PBEsol run on In2V2O7(110) (space group C2/m, no. 12), 15.4 Å thick finished: mean NN distance = 1.812 angstrom, distance between the top and bottom atomic planes of the slab = 14.98 angstrom, smallest interatomic separation = 1.643 angstrom